Calculated properties

Calculations on interstitial Ca in diamond cubic Si (space group Fd-3m) (in its lowest form at each charge) with HSE06 (remark: the spin is unsure; it may have changed its form; a charge isn't stable at this strain) yield a transition level above the valence band top at +2% biaxial strain in the (001) plane in the most favourable orientation (+1/0) of 0.939 eV.
With r2SCAN+rVV10, we obtain for a 3-layer MoS2 slab with the stacking sequence AbA BcB AbA (stacking order: bottom → top, anions: uppercase, doping: symmetric dual gate, carrier temperature: 300 K, geometry: fixed) (remark: not checked against measurements) a share of the carriers on layer 1 from the bottom with 1×10¹³ electrons per cm² of 0.44, a share of the carriers on layer 2 from the bottom with 1×10¹³ electrons per cm² of 0.11, a share of the carriers on layer 3 from the bottom with 1×10¹³ electrons per cm² of 0.44, a share of the carriers on layer 1 from the bottom with 3×10¹³ electrons per cm² of 0.45, a share of the carriers on layer 2 from the bottom with 3×10¹³ electrons per cm² of 0.10 and a share of the carriers on layer 3 from the bottom with 3×10¹³ electrons per cm² of 0.45.
Calculations on a surface O atom (bonded to H and 2 Al; donating an H bond to O; 2.5 Å below the adsorbate-free surface's top heavy atom) beside intact adsorbed Si2Cl6 on Al2O3 (amorphous, 7.2 surface OH per nm²) (surface coverage 0.90 nm⁻²) with r2SCAN on r2SCAN+rVV10 geometries (remark: one small patch, and a learned potential made the glass; the surface is metastable, as it has a lower form; a bond of the surface opens) yield a Bader charge of O (ground state) of -1.57 e and a Bader charge of O (with the core hole, counting its charge) of -0.92 e.
Calculations on B incorporated on the Si sublattice (B_Si) in TiSi2 (space group Fddd) (cell axes in order of increasing length a, b, c) with r2SCAN (remark: another form has nearly the same energy) yield a relaxation volume (192-site supercell) of -6.0 Å³, a distance from the defect atom to the nearest Si atom of 2.34 Å and a Bader charge of the B defect atom of -0.91 e.